* Co5Al3 intermetallic in Cmmm: DFT (PBEsol) volumetric mass density 7.043 g/cm3, mean nearest-neighbor separation 2.416 Å, lattice parameter a 5.654 Å, cell length b 7.918 Å, lattice constant c 3.956 Å, average distance from the Al site to its first coordination shell 2.481 Å
* As3NbO7 in C222_1: DFT (PBEsol) volumetric mass density 5.027 g/cm3, mean nearest-neighbor separation 1.891 Å, lattice parameter a 7.170 Å, cell length b 10.96 Å, lattice constant c 7.222 Å, average distance from the As site to its first coordination shell 2.370 Å
* Ti2Ru2Co2ZnAl in P-4m2: r2SCAN meta-GGA volumetric mass density 8.139 g/cm3, mean nearest-neighbor separation 2.557 Å, lattice parameter a 4.183 Å, lattice constant c 5.924 Å, ⟨dNN⟩ (Ru site, 8-fold coordination) 2.563 Å
* C16H10ZnN4O2 in P-1: HSE06+D3 volumetric mass density 1.788 g/cm3, mean nearest-neighbor separation 1.195 Å, lattice parameter a 3.866 Å, cell length b 8.418 Å, lattice constant c 10.43 Å, ⟨dNN⟩ (Zn site, 2-fold coordination) 1.943 Å